Computed values

ordered Mg0.5Zn1.5Pt (P6/mmm, #191) / r2SCAN (remark: without LO-TO splitting) / highest phonon wavenumber at q = 0 (without LO–TO splitting): 289 1/cm
MnIr2Ga (Fm-3m) / r2SCAN (remark: without LO-TO splitting) / highest phonon wavenumber at q = 0 (without LO–TO splitting): 255 1/cm
YGaAl3N5 (Imm2), +0.5% biaxial strain in the (100) plane / r2SCAN (remark: without LO-TO splitting) / highest phonon wavenumber at q = 0 (without LO–TO splitting): 792 1/cm
Cu1 Ga2 Li1 S2 Se2 (C2, #5), -2.4% biaxial strain in the (010) plane / PET-OMat-S+D3(BJ) (machine-learned potential) (remark: without LO-TO splitting) / highest phonon wavenumber at q = 0 (without LO–TO splitting): 461 1/cm
Mg1 N1 Sc1 Zr2 (P4/mmm, #123), on the lattice of ScZr2ZnN / PET-OMat-S (machine-learned potential) (remark: without LO-TO splitting) / highest phonon wavenumber at q = 0 (without LO–TO splitting): 576 1/cm
CaIn2O4 (Fd-3m), on the lattice of CaY2O4 / r2SCAN (remark: without LO-TO splitting) / highest phonon wavenumber at q = 0 (without LO–TO splitting): 525 1/cm
Pd1 Sr2 Zn1 (R3m, #160) / HSE06 (remark: without LO-TO splitting) / highest phonon wavenumber at q = 0 (without LO–TO splitting): 174 1/cm
La4Zn3Ga (R-3m) / PBEsol (remark: without LO-TO splitting) / highest phonon wavenumber at q = 0 (without LO–TO splitting): 129 1/cm